[SCAN] W2PtCo2Si4 (space group P3m1): theoretical band gap = 0.00 eV
[LAK] ZnRhTe (space group F-43m): mean Fermi velocity = 6.697 10⁵ m/s
[PBEsol] hexagonal zirconium monoxide (space group P-62m), pressure: 20 GPa: density of states within about 0.2 eV of the Fermi level = 0.038 states/eV per atom
[PBEsol+DMFT] Co4Ga3Ge (space group R-3m), lattice fixed to that of Co4Ga3Sn: largest lasting moment of a d shell in the paramagnet = 0.376 μB, largest instantaneous moment of a d shell = 1.409 μB, mass enhancement of the quasiparticles = 1.704
[WC] CsPCl6 (space group F-43m): mean electron effective mass = 1.05 electron masses
[HSE06] Na3In3Ga2N6 (space group P-6): theoretical band gap = 0.00 eV
[HSE06] K2SrCd2Te4 (space group C2/m): theoretical band gap = 2.09 eV
[PET-MAD-S 1.6 (machine-learned potential)] CdZr3O (space group Cmcm) (remark: without LO-TO splitting): highest zone-center phonon frequency = 424 cm⁻¹
[SCAN+rVV10] ZrHg2Sb (space group I-4m2), (001) in-plane biaxial strain of -1.6%: density of states within about 0.2 eV of the Fermi level = 0.407 states/eV per atom, mean Fermi velocity = 5.356 10⁵ m/s, energy relative to the unstrained cell = 6.095 meV/atom, mean in-plane stress, positive in tension = -2.976 GPa
[r2SCAN+rVV10] HfPt2Se5Te (space group P3m1), (0001) in-plane biaxial strain of -0.75%: strain normal to the (0001) plane = 1.099 %
[PET-MAD-S 1.6 (machine-learned potential)] ordered Cs0.5Na0.5CdSb (space group P-3m1), uniaxially strained by +3% along [1-100]: volume = 33.0 Å³ per atom
[PET-OMat-S (machine-learned potential)] ordered BaSe0.8Te0.2 (space group I4/m): shear modulus (Hill average) = 19.51 GPa, Young's modulus (Hill average) = 48.95 GPa, elastic constant C11 = 68.94 GPa, elastic constant C12 = 18.88 GPa, elastic constant C13 = 12.34 GPa, elastic constant C33 = 74.53 GPa